Simulation summary

| Compound | Symmetry | Method | r2SCAN band gap before spin-orbit correction [eV] |
|---|---|---|---|
| Na2LiAcBr6 | R3 | r²SCAN | 5.32 |
| RbKCaCl4 | I4mm | r²SCAN | 5.60 |
| Rb2CuRhF6 | Fm-3m | r²SCAN | 0.76 |
| Tl2Pt(CN)4 | P2_1/c | r²SCAN | 2.79 |
| Ra2ScO3F | I4mm | r²SCAN | 4.07 |
| SrZrN2 | I-42d | r²SCAN | 2.67 |
| Ca2(O2)F2 | C2/m | r²SCAN | 4.23 |
| Ta2SiTe4 | P2_1/c | r²SCAN | 0.14 |
| C18H20N2O4S2 | P-1 | r²SCAN | 3.17 |
| Ba2Cu2ZrS5 | C2/m | r²SCAN | 0.33 |
| NaTlSn2F6 | R3 | r²SCAN | 3.51 |
| K3ScSi2O7 | P63/mmc | r²SCAN | 4.20 |